Simulation summary

We ran rMS-RPBEl on Sr2Pd2Ga [C2/c] and found that its density of states within about 0.2 eV of the Fermi energy is 0.336 states/eV per atom.

When the (100) surface of AgCuZn2 [I-4m2] (3.7 Å film) is calculated with DFT (LDA) (remark: doubtful), the density of states within about 0.2 eV of the Fermi energy is 0.457 states/eV per atom.

When a neutral bismuth monovacancy in AsBiSr₂Zn [Cmc2₁] (30-site supercell) is calculated with hybrid DFT (HSE06), the computed largest E_g near the Fermi energy is 0.620 eV and the computed ε(lowest unoccupied) − ε(highest occupied) is 0.000 eV.

We ran mBEEF on the (100) surface of Tl2HgSnTe4 [I-42m] (16.8 Å film) and found that its CBM depth below vacuum is 4.8 eV.